Computed values

With r²SCAN+rVV10, we obtain for the etch step HBr(g) → Br (on 1 Zr) + H (on 1 N) (HBr splitting its H-Br bond, starting over Zr and N) on clean (100) surface of ZrN (1.36 nm² surface cell) (remark: not checked against measurements; no saddle was found) a forward activation energy, relative to the initial state (IS) of 0.00 eV.
Calculations on the gas-phase dissociative ionization e⁻ + ZnH(SiMe3) → Zn(SiMe3)⁺ + H + 2 e⁻ with PBE0-D3(BJ)//ωB97X-D3(BJ) (remark: not checked against measurements) yield a reaction threshold energy from thermochemistry at 0 K of 8.96 eV.
Calculations on the gas-phase electron-impact dissociative ionization Pt(OAc)2 + e⁻ → OAc⁺ (rearranged) + Pt(OAc) + 2e⁻ with r²SCAN-D4//ωB97X-D3(BJ) (remark: not checked against measurements) yield a reaction threshold energy from thermochemistry at 0 K of 12.75 eV.
With vdW-DF2, we obtain for 2,2,6,6-tetramethyl-3,5-heptanedione (enol) adsorbed on TiN(111), with a full layer of O in the places of the next N, and H on one O in three (intact molecule, surface coverage 0.62 nm^-2) (remark: not checked against measurements; an idealized termination) an Ead (negative values indicate attraction to the surface) of -1.10 eV.